Computed values

| crystal | case | theory | remark | average Mg–ligand bond length [Å] | d_min of Mg bonds [Å] | effective CN of Mg atoms | largest deviation of Mg from its ideal lattice site [Å] | average Cd–ligand bond length [Å] | d_min of Cd bonds [Å] |
|---|---|---|---|---|---|---|---|---|---|
| rock-salt MgO with 1 Cd for Mg in 16 formula units | stress-free, space group Im-3m | r2SCAN+rVV10 | not checked against measurements | 2.106 | 2.003 | 6 | 0.03 | 2.227 | 2.227 |